Computed values

compound  symmetry  method  result
GdI2  P63/mmc  r²SCAN + SOC  magnetocrystalline anisotropy constant -1.65 MJ/m³; magnetocrystalline anisotropy (MCA) -1.1 meV per magnetic atom
yttrium cobalt silicide Y2CoSi  Amm2  r²SCAN + SOC  magnetocrystalline anisotropy constant 0.29 MJ/m³; magnetocrystalline anisotropy (MCA) 0.16 meV per magnetic atom
ordered CoPtGe0.5Si0.5  P4mm  r²SCAN + SOC  magnetocrystalline anisotropy constant 0.41 MJ/m³; magnetocrystalline anisotropy (MCA) 0.10 meV per magnetic atom; magnetocrystalline anisotropy field μ₀H_A 3.9 T; hardness parameter κ 2.74; upper bound on (BH)_max 14 kJ/m³
intermetallic Hf3Co8Pd  R3m  r²SCAN + SOC  magnetocrystalline anisotropy constant 1.42 MJ/m³; magnetocrystalline anisotropy (MCA) 0.18 meV per magnetic atom; magnetocrystalline anisotropy field μ₀H_A 4.7 T; hardness parameter κ 1.76; upper bound on (BH)_max 115 kJ/m³
intermetallic FePd2  I4/mmm  r²SCAN + SOC  magnetocrystalline anisotropy constant -0.58 MJ/m³; magnetocrystalline anisotropy (MCA) -0.15 meV per magnetic atom
molybdenum manganese tin nitride Mo2MnSnN  P4/mmm  r²SCAN + SOC  magnetocrystalline anisotropy constant -2.18 MJ/m³; magnetocrystalline anisotropy (MCA) -0.96 meV per magnetic atom
intermetallic FeCo2  Cmcm  r²SCAN + SOC  magnetocrystalline anisotropy constant 0.42 MJ/m³; magnetocrystalline anisotropy (MCA) 0.029 meV per magnetic atom; magnetocrystalline anisotropy field μ₀H_A 0.45 T; hardness parameter κ 0.31; upper bound on (BH)_max 667 kJ/m³
CoNi3Ga4  I4/mmm  r²SCAN + SOC  magnetocrystalline anisotropy constant -0.014 MJ/m³; magnetocrystalline anisotropy (MCA) -0.0082 meV per magnetic atom
intermetallic HfCo3Ga2  Cmmm  r²SCAN + SOC  magnetocrystalline anisotropy constant 0.20 MJ/m³; magnetocrystalline anisotropy (MCA) 0.032 meV per magnetic atom
intermetallic Ti5NbAl6  Immm  r²SCAN + SOC  magnetocrystalline anisotropy constant 0.0016 MJ/m³; magnetocrystalline anisotropy (MCA) 0.0004 meV per magnetic atom
magnesium titanium sulfide MgTi3S6  P-3m1  r²SCAN + SOC  magnetocrystalline anisotropy constant -0.026 MJ/m³; magnetocrystalline anisotropy (MCA) -0.015 meV per magnetic atom
intermetallic HfCrGa5  P4/mmm  r²SCAN + SOC  magnetocrystalline anisotropy constant -0.57 MJ/m³; magnetocrystalline anisotropy (MCA) -0.42 meV per magnetic atom
intermetallic Ni3Ga  P63/mmc  r²SCAN + SOC  magnetocrystalline anisotropy constant 0.35 MJ/m³; magnetocrystalline anisotropy (MCA) 0.032 meV per magnetic atom
chromium vanadium telluride Cr2VTe4  C2/m  r²SCAN + SOC  magnetocrystalline anisotropy constant 0.73 MJ/m³; magnetocrystalline anisotropy (MCA) 0.27 meV per magnetic atom; magnetocrystalline anisotropy field μ₀H_A 3.1 T; hardness parameter κ 1.60; upper bound on (BH)_max 71 kJ/m³
ordered Cr2Ga0.5Al0.5  P4/mmm  r²SCAN + SOC  magnetocrystalline anisotropy constant 0.055 MJ/m³; magnetocrystalline anisotropy (MCA) 0.0069 meV per magnetic atom
intermetallic Mn2Rh3Ir3  Pmmm  r²SCAN + SOC  magnetocrystalline anisotropy constant 4.89 MJ/m³; magnetocrystalline anisotropy (MCA) 1.7 meV per magnetic atom